Computed values

FeAuO3 (space group C2/m) | r2SCAN+U | average Bader charge of Fe: 1.89 e | average Bader charge of Au: 1.21 e | average Bader charge of O: -1.03 e
PdPtTe4 (space group P2/m) | r2SCAN+rVV10 | average Bader charge of Pd: -0.17 e | average Bader charge of Pt: -0.45 e | average Bader charge of Te: 0.15 e
C16H12BrNO5S (space group P-1) | r2SCAN+rVV10 | average Bader charge of C: 0.21 e | average Bader charge of H: 0.10 e | average Bader charge of O: -1.26 e | average Bader charge of N: -1.33 e | average Bader charge of S: 3.11 e | average Bader charge of Br: -0.05 e
ordered Bi2Te2.5S0.5 (space group Cm) | r2SCAN+rVV10 | average Bader charge of Bi: 0.86 e | average Bader charge of Te: -0.52 e | average Bader charge of S: -0.84 e
Li2AcPO (space group Cmcm) | DFT (r2SCAN) | average Bader charge of Li: 0.85 e | average Bader charge of Ac: 2.00 e | average Bader charge of P: -2.15 e | average Bader charge of O: -1.55 e
Ce2Ni2Zn (space group Immm) | DFT (r2SCAN) | average Bader charge of Ce: 1.09 e | average Bader charge of Ni: -0.84 e | average Bader charge of Zn: -0.51 e
BaPd2Ga (space group P63/mmc) | DFT (r2SCAN) | average Bader charge of Ba: 1.26 e | average Bader charge of Pd: -0.73 e | average Bader charge of Ga: 0.20 e
Co7Pd (space group Fm-3m) | DFT (r2SCAN) | average Bader charge of Co: 0.09 e | average Bader charge of Pd: -0.62 e
C12H15NO8S (space group P21) | r2SCAN+rVV10 | average Bader charge of C: 0.54 e | average Bader charge of H: 0.07 e | average Bader charge of O: -1.20 e | average Bader charge of N: -1.22 e | average Bader charge of S: 3.22 e
KCaHgCl5 (space group C2/c) | r2SCAN+rVV10 | average Bader charge of K: 0.88 e | average Bader charge of Ca: 1.60 e | average Bader charge of Hg: 0.90 e | average Bader charge of Cl: -0.68 e
Y2NiRh3As4 (space group P-4m2) | DFT (r2SCAN) | average Bader charge of Y: 1.78 e | average Bader charge of Ni: -0.03 e | average Bader charge of Rh: -0.66 e | average Bader charge of As: -0.39 e
La2IrCu (space group Amm2) | DFT (r2SCAN) | average Bader charge of La: 1.31 e | average Bader charge of Ir: -1.74 e | average Bader charge of Cu: -0.88 e
Ca3Ag2Ge (space group P-3m1) | DFT (r2SCAN) | average Bader charge of Ca: 1.35 e | average Bader charge of Ag: -1.12 e | average Bader charge of Ge: -1.79 e
Nb9Te2S3 (space group P21/m) | DFT (r2SCAN) | average Bader charge of Nb: 0.59 e | average Bader charge of Te: -0.70 e | average Bader charge of S: -1.30 e
SrSnB12 (space group Fm-3m) | DFT (r2SCAN) | average Bader charge of Sr: 1.55 e | average Bader charge of Sn: 1.23 e | average Bader charge of B: -0.23 e
Fe6Pd12Zn (space group R-3) | DFT (r2SCAN) | average Bader charge of Fe: 0.67 e | average Bader charge of Pd: -0.38 e | average Bader charge of Zn: 0.53 e
Sc4CuZn2Al (space group R-3m) | DFT (r2SCAN) | average Bader charge of Sc: 1.43 e | average Bader charge of Cu: -1.71 e | average Bader charge of Zn: -1.36 e | average Bader charge of Al: -1.29 e
Pt7Ag4 (space group Cm) | DFT (r2SCAN) | average Bader charge of Pt: -0.14 e | average Bader charge of Ag: 0.24 e
C18H15Cl3O2 (space group P-1) | r2SCAN+rVV10 | average Bader charge of C: 0.10 e | average Bader charge of H: 0.13 e | average Bader charge of O: -1.19 e | average Bader charge of Cl: -0.43 e
Ba5GaAl5 (space group P-6m2) | DFT (r2SCAN) | average Bader charge of Ba: 1.03 e | average Bader charge of Ga: -1.82 e | average Bader charge of Al: -0.66 e
NiVO4 (space group Imma) | r2SCAN+U | average Bader charge of Ni: 1.55 e | average Bader charge of V: 2.33 e | average Bader charge of O: -0.97 e
La2NiIr3Ge4 (space group P-4m2) | DFT (r2SCAN) | average Bader charge of La: 1.62 e | average Bader charge of Ni: -0.11 e | average Bader charge of Ir: -1.23 e | average Bader charge of Ge: 0.14 e
P2Te2S9 (space group Cc) | r2SCAN+rVV10 | average Bader charge of P: 1.65 e | average Bader charge of Te: 1.22 e | average Bader charge of S: -0.64 e
TmIrGe (space group Pnma) | DFT (r2SCAN) | average Bader charge of Tm: 1.65 e | average Bader charge of Ir: -1.44 e | average Bader charge of Ge: -0.21 e
beta-HgB4O7 | DFT (r2SCAN) | average Bader charge of Hg: 1.25 e | average Bader charge of B: 2.44 e | average Bader charge of O: -1.57 e
HfZr2Au6 (space group C2/m) | DFT (r2SCAN) | average Bader charge of Hf: 1.89 e | average Bader charge of Zr: 1.80 e | average Bader charge of Au: -0.92 e
EuPdSi3 (space group I4mm) | DFT (r2SCAN) | average Bader charge of Eu: 1.37 e | average Bader charge of Pd: -1.20 e | average Bader charge of Si: -0.06 e
Ni5Al3 (space group Pbam) | DFT (r2SCAN) | average Bader charge of Ni: -1.17 e | average Bader charge of Al: 1.95 e
NaTlSnBr6 (space group P-31c) | r2SCAN+rVV10 | average Bader charge of Na: 0.87 e | average Bader charge of Tl: 0.73 e | average Bader charge of Sn: 1.80 e | average Bader charge of Br: -0.57 e
LaNbRu (space group P4/nmm) | DFT (r2SCAN) | average Bader charge of La: 1.12 e | average Bader charge of Nb: 0.79 e | average Bader charge of Ru: -1.91 e
La3Ni2Ge7 (space group Cmmm) | DFT (r2SCAN) | average Bader charge of La: 1.46 e | average Bader charge of Ni: -0.42 e | average Bader charge of Ge: -0.50 e
Sr6Rh2Sn (space group Immm) | DFT (r2SCAN) | average Bader charge of Sr: 1.12 e | average Bader charge of Rh: -1.88 e | average Bader charge of Sn: -2.33 e